Calculations on BaPdSn3 (I4mm) with DFT (r2SCAN) yield a colour CIELAB (L*) of 80, a colour CIELAB (a*) of -2, a colour CIELAB (b*) of 2 and a colour CIELAB (C*) of 3.

Calculations on Cu2Te2Se5 (C2/m) with r2SCAN+rVV10 yield a colour CIELAB (L*) of 76, a colour CIELAB (a*) of 1, a colour CIELAB (b*) of 2 and a colour CIELAB (C*) of 2.

With DFT (r2SCAN), we obtain for MgHf (Pmmn) a colour CIELAB (L*) of 82, a colour CIELAB (a*) of -2, a colour CIELAB (b*) of 2 and a colour CIELAB (C*) of 2.

With DFT (r2SCAN), we obtain for Hf2ZnAl3 (P63/mmc) a colour CIELAB (L*) of 78, a colour CIELAB (a*) of 2, a colour CIELAB (b*) of 0.00 and a colour CIELAB (C*) of 2.

Calculations on Pd9GaSb2 (P4/mmm) with DFT (r2SCAN) yield a colour CIELAB (L*) of 84, a colour CIELAB (a*) of -1, a colour CIELAB (b*) of 0.00 and a colour CIELAB (C*) of 1.

Calculations on Pd8In2Se (P4/mmm) with DFT (r2SCAN) yield a colour CIELAB (L*) of 84, a colour CIELAB (a*) of 0.00, a colour CIELAB (b*) of 5 and a colour CIELAB (C*) of 5.

Calculations on zirconium disilicide (ZrSi2) (Cmmm) with DFT (r2SCAN) yield a colour CIELAB (L*) of 78, a colour CIELAB (a*) of 2, a colour CIELAB (b*) of 1 and a colour CIELAB (C*) of 2.

With DFT (r2SCAN), we obtain for V2Ni9Pt (P4/mmm) a colour CIELAB (L*) of 88, a colour CIELAB (a*) of -1, a colour CIELAB (b*) of 1 and a colour CIELAB (C*) of 1.

With DFT (r2SCAN), we obtain for SrSn3 (R-3m) a colour CIELAB (L*) of 86, a colour CIELAB (a*) of 0.00, a colour CIELAB (b*) of 0.00 and a colour CIELAB (C*) of 0.00.

Calculations on ScPtSn (P-62c) with DFT (r2SCAN) yield a colour CIELAB (L*) of 77, a colour CIELAB (a*) of -1, a colour CIELAB (b*) of 0.00 and a colour CIELAB (C*) of 1.

With DFT (r2SCAN), we obtain for LaRuGa3 (Pm-3m) a colour CIELAB (L*) of 78, a colour CIELAB (a*) of -3, a colour CIELAB (b*) of 3 and a colour CIELAB (C*) of 4.

Calculations on La3SbSe2 (Immm) with r2SCAN+rVV10 yield a colour CIELAB (L*) of 56, a colour CIELAB (a*) of -4, a colour CIELAB (b*) of -1 and a colour CIELAB (C*) of 4.

Calculations on ordered Sr0.5Ca0.5Pd2 (F-43m) with DFT (r2SCAN) yield a colour CIELAB (L*) of 81, a colour CIELAB (a*) of -1, a colour CIELAB (b*) of 12 and a colour CIELAB (C*) of 12.

Calculations on YScNi2 (P4/mmm) with DFT (r2SCAN) yield a colour CIELAB (L*) of 70, a colour CIELAB (a*) of 2, a colour CIELAB (b*) of -1 and a colour CIELAB (C*) of 2.

Calculations on La2PdSn3 (Cm) with DFT (r2SCAN) yield a colour CIELAB (L*) of 78, a colour CIELAB (a*) of 2, a colour CIELAB (b*) of 3 and a colour CIELAB (C*) of 3.

With r2SCAN+rVV10, we obtain for Ba2CuAuN (P4/mmm) a colour CIELAB (L*) of 59, a colour CIELAB (a*) of 10, a colour CIELAB (b*) of 12 and a colour CIELAB (C*) of 15.